First-principles data

- Cu8As (space group I4/mmm): r2SCAN bulk modulus 150 GPa
- Zr4SiC2 (space group Cmcm): r2SCAN bulk modulus 168 GPa